{"compound": "cotunnite (PbCl2)", "method": "r²SCAN", "first-shell Pb bond distance (max.) [Å]": 3.136}
{"compound": "Sr2AsCl", "space_group": "R-3m", "method": "HISS", "B0 [GPa]": 30}